Crystal & Symmetry & System & Theory & Remark & Result \\
\hline
Co$_{6}$SiGe$_{2}$ & P$\bar{6}$2m & substitutional antimony impurity at the germanium site (Sb$_{\mathrm{Ge}}$), 1 out of 6 & r²SCAN & - & mean density of states in a window of roughly ±0.4 eV centred on E$_{F}$ 0.762 states/eV per atom; spin polarisation in the vicinity of the Fermi level -66.79 %; total magnetic moment per cell 21.01 μ_B; largest local spin magnetic moment μ$_{spin}$ 1.409 μ_B \\
TaFeAs & Pnma & - & r2SCAN+SOC & - & mean density of states in a window of roughly ±0.4 eV centred on E$_{F}$ 0.469 states/eV per atom \\
Tc2PdPtO8 & No. 2 & - & r²SCAN & - & mean density of states in a window of roughly ±0.4 eV centred on E$_{F}$ 0.542 states/eV per atom; ΔH$_{mix}$ relative to TcPdO$_{4}$ (P21/c) and TcPtO$_{4}$ (P21/c) -1.000 meV atom⁻¹ \\
WRh$_{5}$ & P$\bar{6}$2m & neutral rhodium vacancy (V$_{\mathrm{Rh}}$) (next to 9 Rh and 3 W), calculated in a cell of 36 atoms & HISS & - & mean density of states in a window of roughly ±0.4 eV centred on E$_{F}$ 0.655 states/eV per atom \\
Sc$_{4}$CuTe & P2$_{1}$/m & - & PBEsol & - & mean density of states in a window of roughly ±0.4 eV centred on E$_{F}$ 1.111 states/eV per atom \\
RuCo2Rh3Al6 & Pmm2 & - & HISS & - & mean density of states in a window of roughly ±0.4 eV centred on E$_{F}$ 0.119 states/eV per atom \\
Ti$_{2}$Mo$_{2}$C$_{3}$ & R$\bar{3}$m & substitutional nitrogen impurity at the carbon site (N$_{\mathrm{C}}$) (next to 6 Ti), 1 out of 12 & HSE06 & - & mean density of states in a window of roughly ±0.4 eV centred on E$_{F}$ 0.206 states/eV per atom \\
ordered Mn$_{8}$Si$_{0.5}$Ge$_{0.5}$ & C2/m & - & r²SCAN & - & mean density of states in a window of roughly ±0.4 eV centred on E$_{F}$ 1.124 states/eV per atom; ΔH$_{mix}$ relative to Mn$_{8}$Si (I4/mmm) and Mn$_{8}$Ge (I4/mmm) 1.265 meV atom⁻¹ \\
Nb$_{14}$WPt & Cmmm & neutral niobium vacancy (V$_{\mathrm{Nb}}$) (site 2 of 6), calculated in a cell of 32 atoms & PBEsol & - & mean density of states in a window of roughly ±0.4 eV centred on E$_{F}$ 0.988 states/eV per atom \\
L12 TiPt$_{3}$ & - & substitutional magnesium impurity at the titanium site (Mg$_{\mathrm{Ti}}$), 1 out of 8 & OFR2 & doubtful & mean density of states in a window of roughly ±0.4 eV centred on E$_{F}$ 0.426 states/eV per atom \\
Pt$_{3}$Pd$_{3}$Ge$_{2}$Si & P$\bar{6}$ & substitutional gallium impurity at the silicon site (Ga$_{\mathrm{Si}}$), 25% Ga substitution & AM05 & - & mean density of states in a window of roughly ±0.4 eV centred on E$_{F}$ 0.260 states/eV per atom \\
Mo$_{5}$WGe$_{6}$Si$_{6}$ & Amm2 & - & r²SCAN & - & mean density of states in a window of roughly ±0.4 eV centred on E$_{F}$ 0.139 states/eV per atom; ΔH$_{mix}$ relative to WGeSi (Fmm2) and MoGeSi (Fmm2) -0.918 meV atom⁻¹ \\
Ba4BiTeO & P21/m & neutral Ba vacancy (14-fold site), 28-atom cell & rev-vdW-DF2 & - & mean density of states in a window of roughly ±0.4 eV centred on E$_{F}$ 0.515 states/eV per atom \\
Ta4NbV3W4Mo4 & Amm2 & - & r²SCAN & - & mean density of states in a window of roughly ±0.4 eV centred on E$_{F}$ 0.768 states/eV per atom; ΔH$_{mix}$ relative to TaNbWMo (Cmmm) and TaVWMo (Cmmm) 7.289 meV atom⁻¹ \\
Sc$_{6}$SiAs$_{2}$Se$_{3}$ & C2/m & - & BEEF-vdW & - & mean density of states in a window of roughly ±0.4 eV centred on E$_{F}$ 0.362 states/eV per atom \\
Pt$_{8}$Te & I4/mmm & neutral platinum vacancy (V$_{\mathrm{Pt}}$) (next to 10 Pt and 2 Te), calculated in a cell of 27 atoms & TM & - & mean density of states in a window of roughly ±0.4 eV centred on E$_{F}$ 0.889 states/eV per atom \\
VZnHgGa & Pmmm & - & HSE06 & - & mean density of states in a window of roughly ±0.4 eV centred on E$_{F}$ 0.259 states/eV per atom; G$_{H}$ 56.93 GPa; aggregate Young's modulus Y (VRH) 147.6 GPa; ΔH$_{mix}$ relative to VZn$_{2}$Ga (P4/mmm) and VHg$_{2}$Ga (P4/mmm) 5.287 meV atom⁻¹; ν$_{VRH}$ 0.297; longitudinal wave speed c$_{L}$ in a polycrystal 4.392 km s⁻¹ \\
HfZr2TaSe8 & C2/m & neutral Zr interstitial, 24-atom cell & rVV10 & - & mean density of states in a window of roughly ±0.4 eV centred on E$_{F}$ 0.417 states/eV per atom \\
β1-Cu3Al & Fm-3m & Ru substituting for Cu (next to 4 Al and 4 Cu), 1 in 24 & PBEsol & - & mean density of states in a window of roughly ±0.4 eV centred on E$_{F}$ 0.252 states/eV per atom \\
NpFe2Si2 & I4/mmm & Cu substituting for Fe, 1 in 10 & LDA & - & mean density of states in a window of roughly ±0.4 eV centred on E$_{F}$ 1.835 states/eV per atom; spin polarisation in the vicinity of the Fermi level 59.56 %; total magnetic moment per cell 15.03 μ_B; largest local spin magnetic moment μ$_{spin}$ 3.051 μ_B \\
FePd$_{6}$Zn$_{5}$ & C2/m & - & r2SCAN+rVV10 & - & mean density of states in a window of roughly ±0.4 eV centred on E$_{F}$ 0.343 states/eV per atom; spin polarisation in the vicinity of the Fermi level -33.71 %; largest local spin magnetic moment μ$_{spin}$ 3.384 μ_B \\
YPdBC & P4/nmm & neutral boron vacancy (V$_{\mathrm{B}}$), calculated in a cell of 32 atoms & r2SCAN+rVV10 & - & mean density of states in a window of roughly ±0.4 eV centred on E$_{F}$ 0.186 states/eV per atom \\
Pd$_{2}$Ge & P31m & - & PBEsol+SOC & - & mean density of states in a window of roughly ±0.4 eV centred on E$_{F}$ 0.243 states/eV per atom \\
Zr$_{2}$MoB$_{6}$ & P6/mmm & - & r²SCAN & - & mean density of states in a window of roughly ±0.4 eV centred on E$_{F}$ 0.356 states/eV per atom \\
YCu$_{4}$Ga$_{6}$ & P$\bar{6}$m2 & substitutional aluminum impurity at the gallium site (Al$_{\mathrm{Ga}}$) (12-fold site), 1 out of 18 & LDA & - & mean density of states in a window of roughly ±0.4 eV centred on E$_{F}$ 0.322 states/eV per atom \\
La$_{3}$GaO & Pm$\bar{3}$m & substitutional boron impurity at the oxygen site (B$_{\mathrm{O}}$), 1 out of 8 & WC & - & mean density of states in a window of roughly ±0.4 eV centred on E$_{F}$ 0.676 states/eV per atom \\
Al4Zr2C5 & R-3m & - & HSE06 & - & mean density of states in a window of roughly ±0.4 eV centred on E$_{F}$ 0.118 states/eV per atom \\
Ag$_{2}$CuAl$_{2}$ & R$\bar{3}$m & neutral aluminum antisite on the silver site (Al$_{\mathrm{Ag}}$), calculated in a cell of 35 atoms & r²SCAN & - & mean density of states in a window of roughly ±0.4 eV centred on E$_{F}$ 0.283 states/eV per atom \\
Sc$_{2}$WRh$_{9}$ & P4/mmm & substitutional molybdenum impurity at the tungsten site (Mo$_{\mathrm{W}}$), 1 out of 4 & HSE12s & - & mean density of states in a window of roughly ±0.4 eV centred on E$_{F}$ 0.557 states/eV per atom \\
TaN & P$\bar{6}$2m & substitutional copper impurity at the tantalum site (Cu$_{\mathrm{Ta}}$) (3-fold site), 1 out of 18 & OFR2 & - & mean density of states in a window of roughly ±0.4 eV centred on E$_{F}$ 0.202 states/eV per atom \\
La$_{4}$GeAs$_{2}$ & I$\bar{4}$2d & substitutional phosphorus impurity at the arsenic site (P$_{\mathrm{As}}$), 1 out of 8 & HSE06 & - & mean density of states in a window of roughly ±0.4 eV centred on E$_{F}$ 0.719 states/eV per atom \\
HfSnS$_{2}$Te$_{2}$ & P3m1 & substitutional arsenic impurity at the tellurium site (As$_{\mathrm{Te}}$) (site 4 of 4), 1 out of 12 & r2SCAN+D3(BJ)+SOC & - & mean density of states in a window of roughly ±0.4 eV centred on E$_{F}$ 0.260 states/eV per atom \\